formula & symmetry & system & theory & remark & result & experimental value \\
\hline
Y2PtN2 & I4/mmm & - & DFT-r2SCAN & - & lattice parameter a 3.441 Å; unit-cell edge length c 12.69 Å & - \\
tetragonal SrRuPF (101) & P4/nmm, tetragonal & t_film = 14.5 Å & DFT-HSE06 & - & DOS near EF (about ±0.2 eV) 0.147 states/eV per atom & - \\
Cd2Hg2S3Se & Pm & - & DFT-PBEsol & - & calculated electronic band gap 0.00 eV & - \\
Li2ThTl2S4 & C2/m & - & DD-RSH-CAM & - & calculated max. energy gap near EF 2.857 eV; calculated occupied-unoccupied gap 2.857 eV & - \\
monoclinic HfSbS4 & C2/m, monoclinic & - & HSE06+D3(BJ) & - & DOS near EF (about ±0.2 eV) 0.261 states/eV per atom & - \\
monoclinic TiTa2Se4 (010) & C2/m, monoclinic & t_film = 8.5 Å & DFT-HSE06 & - & largest local spin magnetic moment μ_spin 1.460 Bohr magnetons & - \\
Ta4AuC3 & P63/mmc & B substituting for C (site 2 of 2), 16.7% B & DFT-PBEsol & - & DOS near EF (about ±0.4 eV) 0.397 states/eV per atom & - \\
rhombohedral ordered CrHf0.5Zr0.5N2 & R3m, rhombohedral & - & MACE-MPA-0 (machine-learned potential) & - & E_f -1.07 eV per atom & - \\
AuCu8 & I4/mmm & (110) surface, 10.9 Å film & r2SCAN+SOC & doubtful: it includes the strain energy of another functional's geometry & surface energy 1.83 J m⁻² & - \\
NiAs-type CoS (10-10) & - & t_film = 5.7 Å & HISS & doubtful: it includes the strain energy of another functional's geometry & surface energy 0.69 J m⁻² & - \\
hexagonal BaNi3 (10-10) & P63/mmc, hexagonal & t_film = 10.6 Å & DFT-r2SCAN & - & work function 3.06 eV & - \\
tetragonal Hf3Ge2 & P4/mbm, tetragonal & Mo at the Ge position, 1 out of 12 & PET-OMat-S (machine-learned potential) & - & substitution energy E_sub 2.64 eV & - \\
trigonal SrMn2Sb2 & P-3m1, trigonal & Te at the Sb position, 1 out of 12 & DFT-HSE06 & doubtful & net spin magnetic moment per cell 0.500 Bohr magnetons; largest local spin magnetic moment μ_spin 4.429 Bohr magnetons & - \\
Mg2Ga2AlVS6Se2 & Cm & - & AM05 & doubtful: it includes the strain energy of another functional's geometry & mixing energy relative to MgGaAlS3Se and MgGaVS3Se in the Cm structure -0.289 meV per atom & - \\
monoclinic AgBO2 & C2/c, monoclinic & - & DFT-PBEsol & without LO-TO splitting & highest phonon wavenumber at q = 0 (without LO–TO splitting) 1221 cm-1 & - \\
Ca2AgAuAs2 & P-6m2 & - & DFT-r2SCAN & - & lattice parameter a 4.432 Å; unit-cell edge length c 7.884 Å; mass per unit volume 6.620 g cm⁻³; average nearest-neighbor distance ⟨dNN⟩ 2.782 Å; closest atom–atom distance 2.559 Å & - \\
triclinic Ga12Al9Ge2P19 & P1, triclinic & close dopant pair & r2SCAN+rVV10 & doubtful: it includes the strain energy of another functional's geometry & pair interaction energy E_int (negative values indicate attraction) -0.082 eV & - \\
Ti2NbRu3 & P4/mmm & - & DFT-PBEsol & - & K0 242 GPa & - \\
Sb3Te2Se2 & C2/m & S substituting for Te, 25% S & DFT (LDA) & - & DOS near EF (about ±0.4 eV) 0.390 states/eV per atom & - \\
orthorhombic La2Pt4NiGa3 & C222, orthorhombic & Si at the Ga position (5-fold site), 1 out of 9 & DFT-PBEsol & - & substitution energy E_sub -0.73 eV & - \\
tetragonal RbCuFCl2 (100) & I4/mcm, tetragonal & t_film = 10.9 Å & DFT (LDA) & doubtful: the k-mesh, or the interpolation on it, may be too coarse & DOS near EF (about ±0.2 eV) 0.216 states/eV per atom & - \\
monoclinic CsAuSe2S (001) & C2/c, monoclinic & t_film = 7.0 Å & r2SCAN+D3(BJ)+SOC & - & EA 3.06 eV & - \\
trigonal NbS & P3m1, trigonal & Gd at the Nb position, 1 out of 18 & optPBE-vdW & doubtful: it includes the strain energy of another functional's geometry & substitution energy E_sub -1.32 eV & - \\
triclinic LiMnPO5 & P-1, triclinic & - & DFT-HSE06 & - & lattice parameter a 5.096 Å; b-axis length 5.177 Å; unit-cell edge length c 6.814 Å & - \\
orthorhombic Ni5Si (010) & Cmmm, orthorhombic & t_film = 15.3 Å & DFT-HSE06 & - & net spin moment 0.45 μB per atom & - \\
tetragonal ordered Hf0.5Zr0.5GeAs & P4mm, tetragonal & - & r2SCAN+rVV10 & - & DOS near EF (about ±0.4 eV) 0.304 states/eV per atom & - \\
orthorhombic Ag2GeS2Se & Cmc21, orthorhombic & - & DFT-r2SCAN & - & conduction-band effective mass 0.14 mₑ & - \\
Cu2CdSiS4 & Pmn21 & Ge substituting for Si, 1 in 4 & DFT-HSE06 & - & calculated max. energy gap near EF 2.155 eV; calculated occupied-unoccupied gap 2.155 eV & undoped Cu2CdSiS4 (wurtz-stannite, Pmn21): band gap = 2.45 eV (300 K, indirect) \\
HfZr2TiN4 & P-6m2 & (11-20) surface, 6.2 Å film & optB88-vdW & - & DOS near EF (about ±0.2 eV) 0.536 states/eV per atom & - \\
hexagonal ZnTe & P63mc, hexagonal & Be at the Zn position, 1 out of 18 & DFT-r2SCAN & - & lattice parameter a 4.295 Å; unit-cell edge length c 7.071 Å; mean distance between the dopant and its 4 nearest neighbours 2.494 Å; ΔV_atom/V_atom -1.240 % & - \\
monoclinic In2GaPAs2 & Pm, monoclinic & Sn at the As position (site 4 of 4), 1 out of 8 & DFT-HSE06 & doubtful: it includes the strain energy of another functional's geometry & substitution energy E_sub 1.89 eV & - \\
rhombohedral Ti3VTe6 & R-3, rhombohedral & - & WC & - & DOS near EF (about ±0.4 eV) 0.738 states/eV per atom; spin polarisation near the Fermi level 27.57 %; largest local spin magnetic moment μ_spin 2.251 Bohr magnetons & - \\